Computed values

Formula	Symmetry	Case	Method	Remark	Result
tetragonal SrRuGe3 (strontium ruthenium germanide)	I4mm	(100) surface plane, 6.6 Å film	r²SCAN	-	mean NN distance 2.599 Å; film thickness measured between the outermost atomic centers 4.645 Å; minimum distance between any two atoms 2.376 Å
hexagonal InGaAlN3 (indium gallium aluminum nitride)	P63mc	Ti atom occupying an In lattice site, 1 in 8	PBEsol	doubtful	total magnetization of the cell 0.125 μ_B; maximum local spin moment 0.067 μ_B
PtSeTe	P-3m1	neutral Se-on-Pt antisite (next to 3 Se and 3 Te), 36-atom cell, from the pure elements	r2SCAN+SOC	doubtful: it includes the strain energy of another functional's geometry	formation energy 1.92 eV
tetragonal Zr4TaC4 (zirconium tantalum carbide)	I4/m	(100) surface plane, 10.9 Å film	r²SCAN	-	γ_surf 2.36 J/m^2
rock-salt TaC	Fm-3m	Ru substituting for Ta, 1 in 16	PBEsol	-	near-Fermi-level density of states (DOS, window half-width ≈ 0.4 eV) 0.347 states/eV per atom
monoclinic ordered Hf0.5Ti0.5Zr4In	C2/m	-	HSE06	-	formation energy -0.10 eV/atom
trigonal Ge6SSe3Te2	P3m1	neutral S-on-Se antisite (site 2 of 3), 36-atom cell, from the pure elements	PBEsol+SOC	doubtful: it includes the strain energy of another functional's geometry	formation energy 0.06 eV
monoclinic ordered CdS0.2Te0.4Se0.4	C2/m	-	MACE-MPA-0 (machine-learned potential)	-	G_VRH 20.98 GPa; modulus of elasticity (Hill average) 54.52 GPa; Γ-point frequency of the computational cell's topmost phonon branch 203.0 cm⁻¹; VRH Poisson's ratio 0.300; longitudinal sound velocity vl (polycrystalline) 3.329 km/s; shear sound speed (polycrystalline) 1.780 km/s
GdSeO3Cl	Pnma	N substituting for O (2-fold site), 1 in 12	PBEsol	-	unit-cell edge length a 7.171 Å; lattice parameter b 7.027 Å; unit-cell parameter c 8.934 Å; mean distance between the dopant and the closest atom 1.688 Å; lattice volume change on a per-atom basis 0.198 %
monoclinic CsPdBr3 (cesium palladium bromide)	C2/m	-	PET-OMat-S (machine-learned potential)	-	mean atomic volume 40.7 Å³/atom
cubic Zr3InC (zirconium indium carbide)	Pm-3m	-	TM	-	near-Fermi-level density of states (DOS, window half-width ≈ 0.4 eV) 0.540 states/eV per atom
tetragonal Sr2Mg5In3 intermetallic	P-4m2	neutral In-on-Mg antisite (site 1 of 4), 30-atom cell	r²SCAN	-	average outward breathing displacement of the defect's nearest neighbours -0.020 Å; displacement d_max of the most displaced host atom 0.040 Å
orthorhombic TaMoSe4 (tantalum molybdenum selenide)	Pmma	sheet, 2 layers	vdW-DF2	-	near-Fermi-level density of states (DOS, window half-width ≈ 0.2 eV) 0.621 states/eV per atom
tetragonal BaCuAsS4	I-4	neutral missing As atom, 28-atom cell	r²SCAN	-	total magnetization of the cell 1 μ_B; maximum local spin moment 0.250 μ_B
tetragonal LaRuIrP2 (lanthanum ruthenium iridium phosphide)	P4/nmm	neutral La self-interstitial, 30-atom cell	r²SCAN	-	displacement d_max of the most displaced host atom 1.273 Å
orthorhombic V5B6 (vanadium boride)	Cmmm	Fe atom occupying a vanadium lattice site (site 2 of 3), 1 in 20	r2SCAN+rVV10	doubtful: it includes the strain energy of another functional's geometry	energy of substitution 1.77 eV
Zr4InSiC2	P-6m2	(11-20) surface, 5.0 Å film	r2SCAN+D3(BJ)	-	WF 3.37 eV
BaSr2Zn	C2/m	Mg substituting for Zn, 1 in 8	HSEsol	-	near-Fermi-level density of states (DOS, window half-width ≈ 0.4 eV) 0.852 states/eV per atom
triclinic Ba2LaRuO6 (barium lanthanum ruthenium oxide)	P-1	Si atom occupying a Ru lattice site, 1 in 4	MACE-MPA-0+D3(BJ) (machine-learned potential)	not the ground state	energy of substitution -4.25 eV
rhombohedral BaBiO3	-	-	HSEsol	-	computed bandgap 0.98 eV
La2PdAl2	C2/m	(110) surface, 8.4 Å film	PBEsol	-	near-Fermi-level density of states (DOS, window half-width ≈ 0.2 eV) 0.857 states/eV per atom
orthorhombic PtSnTe (platinum tin telluride)	Pca21	neutral Pt-on-Te antisite, 24-atom cell	HSE06	-	near-Fermi-level density of states (DOS, window half-width ≈ 0.4 eV) 0.094 states/eV per atom
monoclinic Hg3ZrSe2Br6	P21/c	-	r2SCAN-L	-	computed widest band gap in the vicinity of the Fermi level 2.246 eV; computed E_LUMO − E_HOMO 2.246 eV
trigonal NiAl intermetallic	P-3m1	Ga atom occupying an Al lattice site (next to 9 Al and 3 Ni), 1 in 27	TM	doubtful	near-EF spin polarization -32.88 %; maximum local spin moment 0.597 μ_B
PtSSe	Cm	-	r2SCAN+D3(BJ)	-	computed bandgap 0.23 eV
LaRhNiSnSb	P4/nmm	neutral Rh-on-Sn antisite, 30-atom cell	HSE06	-	near-Fermi-level density of states (DOS, window half-width ≈ 0.4 eV) 0.531 states/eV per atom
cubic ScAuZnAl intermetallic	F-43m	(110) surface plane, 11.4 Å film	PBEsol	-	near-Fermi-level density of states (DOS, window half-width ≈ 0.2 eV) 0.422 states/eV per atom
orthorhombic SrO2 (strontium oxide)	Cmcm	(100) surface plane, 12.9 Å film	EV93	-	E_vac − E_CBM 1.58 eV
tetragonal VPd14Ga intermetallic	P4/mmm	neutral Ga-on-Pd antisite (site 5 of 5), 32-atom cell	PBEsol	-	near-Fermi-level density of states (DOS, window half-width ≈ 0.4 eV) 0.984 states/eV per atom
Pt5Cu2Ga	Pbam	(100) surface, 8.1 Å film	r²SCAN	-	near-Fermi-level density of states (DOS, window half-width ≈ 0.2 eV) 0.801 states/eV per atom
monoclinic MgCd5Zn6S9Se3	Cm	close pair	optB88-vdW+U	doubtful: it includes the strain energy of another functional's geometry	defect–defect interaction energy (negative if attractive) 0.023 eV
trigonal TaTi2Sn2Se10 (tantalum titanium tin selenide)	P3m1	As atom occupying a Se lattice site (site 9 of 10), 1 in 30	rVV10	-	energy of substitution 1.21 eV